Calculated properties

## planar-constrained hexagonal h-AlN with 8.33% of the cations replaced by In, clamped to the wurtzite phase's (0001) plane at -1% biaxial strain, one quasi-random Al44In4N48 cell
HSE06 on r²SCAN+rVV10 geometries results
remark: this method missed its lab check
calculated energy gap (counting any defect levels): 4.3 eV